r²SCAN predicts that iodine trapped by the nitrogen vacancy in tantalum nitride (No. 189) (I coordinated by 5 Ta and 6 N) (remark: rough, from a coarse k-mesh) has an Ω_rel of 22.9 Å^3.

r²SCAN gives interstitial O (O_{i}) diffusion in titanium silicon carbide (No. 194) (at rest O takes a site of C and pushes that atom out, at the highest saddle for diffusion within the (001) plane, O next to 1 Si and 1 Ti, host Si displaced off the lattice sites) (remark: rough, from a coarse k-mesh) an Ω_rel of 7.4 Å^3.

r²SCAN gives a missing Al atom next to N in an interstitial position (v_{Al}–N_{i}) in WAl5 (No. 182) (vacancy on the 2b Al site, in a hole beside the vacant site) (remark: probably only metastable against splitting into two defects) a defect relaxation volume (216-site supercell) of 7.6 Å^3, a distance from the point-defect atom to the closest aluminum atom of 1.80 Å and a distance from the N defect atom to the center of the vacant site of 2.44 Å.

HSE06 gives a missing O atom next to Y incorporated on the La sublattice (v_{O}–Y_{La}) in hexagonal lanthanum oxide (most stable geometry for each charge state) (remark: not checked against measurements) a relaxation volume of the defect with charge +2, electron chemical potential at the VBM of -2.2 Å^3, a V_rel (q = +2, EF = CBM) of -0.5 Å^3, a sensitivity of the defect formation energy to biaxial tensile strain in the (001) plane, charge state +2, electron chemical potential at the VBM of 102 meV/% and a formation energy change per unit tensile strain under [100] uniaxial stress, q = +2, EF at the valence band maximum of 17 meV/%.

DD-r²SCAN gives Li incorporated on the Al sublattice next to Hf incorporated on the Al sublattice (Li_{Al}–Hf_{Al}) in w-aluminum nitride (most stable geometry for each charge state) (remark: not checked against measurements) a relaxation volume of the defect with charge +1, electron chemical potential at the VBM of 11.1 Å^3, a V_rel (q = +1, EF = CBM) of 18.1 Å^3, a sensitivity of the defect formation energy to biaxial tensile strain in the (001) plane, charge state +1, electron chemical potential at the VBM of -235 meV/%, a dE_f/dε for uniaxial stress ∥ [100] (ε > 0 in tension, q = +1, EF = E_VBM, min. over orientations) of -85 meV/% and a max ∂E_form/∂ε for [100] uniaxial stress, tension positive, maximum taken over orientations, charge state q = +1, εF = VBM of -81 meV/%.

HSE06 predicts that F incorporated on the O sublattice next to B incorporated on the Si sublattice (F_{O}–B_{Si}) in hafnium silicate (No. 141) (most stable geometry for each charge state) (remark: not checked against measurements) has a relaxation volume of the defect with charge +1, electron chemical potential at the VBM of -2.0 Å^3 and a V_rel (q = +1, EF = CBM) of 2.0 Å^3.

GGA-PBEsol predicts that Zr in an interstitial position (Zr_{i}) in beta-silicon carbide (at the lowest point of the migration energy curve) (remark: a rival form or path lies close; not checked against measurements) has a relaxation volume of the defect with charge +2, electron chemical potential at the VBM of 18.6 Å^3 and a V_rel (q = +2, EF = CBM) of 17.3 Å^3.

DD-r²SCAN gives a vacancy of Te in ZnTe (F-43m) (in its lowest form at each charge) (remark: not checked against measurements) a V_rel (q = 0) of -13.9 Å^3, a biaxial strain coefficient of the defect formation energy ((001) plane, tensile positive), lowest value over all orientations, charge state 0 of 19 meV/%, a largest (most positive or least negative) strain derivative of the formation energy among defect orientations, (001) biaxial tension, q = 0 of 82 meV/%, a rate of change of the formation energy with uniaxial-stress tensile strain along [110], q = 0, lowest value over orientations of 3 meV/% and a strain derivative of the defect formation energy for uniaxial stress along [110] (tensile strain positive), charge state 0, maximum over defect orientations of 79 meV/%.